Computed values

Task: estimate the rVV10 result for C₆H₁₀ClNPbS₂ (space group P-1, #2) (remark: doubtful: it relaxed to a cell whose proportions differ from the given one's by over 8%).
Answer: lowest Γ-point phonon frequency excluding acoustic modes (imaginary reported as negative) 30.29 cm⁻¹

Task: estimate the GGA-PBEsol result for Cu₃Al₂Sn (space group Amm2, #38).
Answer: N(E) within ~0.2 eV of E_F 0.356 states/eV per atom

Q: What does GGA-PBEsol give for Ba3SrGe2O6 (space group P-3m1) (+2% biaxial strain in the (10-10) plane, other dimensions held)?
A: The computed electronic band gap is 2.20 eV.

Task: estimate the TASK result for Ag₂MgSiSeTe₃ (space group Cm, #8) (remark: doubtful).
Answer: CBM effective mass 0.24 m0

Task: estimate the HISS result for SrPtH₄ (space group Immm, #71).
Answer: computed electronic band gap 2.85 eV

Task: estimate the r²SCAN result for Co₄Mn₃ (space group R-3m, #166).
Answer: N(E) within ~0.2 eV of E_F 1.551 states/eV per atom

Q: What does r2SCAN+D3(BJ) give for WS₂ (space group R-3m, #166)?
A: The volumetric mass density is 7.662 g cm⁻³, the average nearest-neighbour interatomic distance is 2.416 Å, the lattice constant a is 3.203 Å, the c is 18.15 Å and the average distance from the W site to its 6 nearest neighbors is 2.416 Å.
When WS2 (tungstenite, hexagonal, P63/mmc) is measured, the density is 7.5 g/cm³ (283 K).

Q: What does optPBE-vdW give for Gd₃O (space group P6₃22, #182)?
A: The cell volume per atom is 24.3 Å³/atom.

Q: What does LMBJ give for Mg₃Ga₂O₆ (space group R3m, #160)?
A: The computed minimum direct band gap is 5.140 eV.

Task: estimate the HLE17 result for BaVSSe₂ (space group Amm2, #38) (spins ferromagnetic).
Answer: net spin moment 0.20 μB/atom

Q: What does MACE-MPA-0 (machine-learned potential) give for TiRuPt₂Si₅ (space group P3m1, #156) (+0.75% uniaxial strain along [0001])?
A: The cell volume per atom is 16.3 Å³/atom.

Q: What does GGA-PBEsol give for Hf₅Fe (space group C2/m, #12) (+1.5% uniaxial strain along [001], other dimensions held)?
A: The N(E) within ~0.2 eV of E_F is 1.074 states/eV per atom, the E(ε) − E(0) is 2.070 meV/atom and the stress along the uniaxial loading direction (positive for tension) is 2.382 GPa.